First-principles data

orthorhombic MoNi5 in Cmmm by EAM (force field) => bulk modulus 162 GPa
orthorhombic CoNi2Cu3Al6 in Cmmm by MACE-MPA-0 (machine-learned potential) => bulk modulus 152 GPa
CaZn2GaAl in Imm2 by DFT (PBEsol) => bulk modulus 66 GPa
rhombohedral Ge2Sb4Se3Te5 in R3m by rVV10 => bulk modulus 36 GPa
RuRh4 in I4/m by DFT (PBEsol) => bulk modulus 306 GPa
rhombohedral ZrTiNi2Ge2 in R3m by DFT (PBEsol) => bulk modulus 155 GPa
tetragonal Rb2MgMnF6 in P4/mmm by DFT (r2SCAN) (remark: not the ground state) => bulk modulus 75 GPa
Ga3AlN2P2 in R3m by PET-OMat-S (machine-learned potential) => bulk modulus 99 GPa
cubic Sr2ZnSeO6 in Fm-3m by MACE-MPA-0 (machine-learned potential) => bulk modulus 129 GPa
tetragonal NiAu2Zn in P4mm by DFT (PBEsol) => bulk modulus 168 GPa
tetragonal Sr2RuCuO6 in I4/m by DFT (r2SCAN) (remark: doubtful: it relaxed to a cell whose proportions differ from the given one's by over 8%) => bulk modulus 153 GPa
orthorhombic ordered Sc0.5Al0.5N in Pmc2_1 by DFT (PBEsol) (remark: doubtful) => bulk modulus 130 GPa
monoclinic CrRh3Pt2 in Cm by PET-OMat-S (machine-learned potential) => bulk modulus 240 GPa
La2Au4CuGa3 in P-4m2 by PET-OMAD-S (machine-learned potential) => bulk modulus 98 GPa
Li2CdCoN2 in Cm by DFT (r2SCAN) (remark: doubtful: a missing or small moment may come from starting with too little spin, or none) => bulk modulus 73 GPa
monoclinic RbGaP in C2/m by DFT (PBEsol) => bulk modulus 29 GPa
rhombohedral ordered Hf0.25Ti0.75S2 in R-3m by MACE-MPA-0 (machine-learned potential) => bulk modulus 48 GPa
VAu3 in P4/nmm by DFT (PBEsol) => bulk modulus 178 GPa
tetragonal Nb4Mo3Cr in P4/mmm by MACE-MPA-0 (machine-learned potential) => bulk modulus 246 GPa
orthorhombic AuSn4Sb3 in Pmn2_1 by DFT (PBEsol) => bulk modulus 42 GPa
tetragonal BaFeCoP2 in I-4m2 by DFT (r2SCAN) => bulk modulus 101 GPa
tetragonal Ta5Mo3 in P4/mmm by MACE-MPA-0 (machine-learned potential) => bulk modulus 251 GPa
monoclinic Sb2ScBiSe3Te3 in Pm by PET-OMAD-S+D3(BJ) (machine-learned potential) => bulk modulus 46 GPa
tetragonal NbRuN in P4/nmm by DFT (PBEsol) => bulk modulus 307 GPa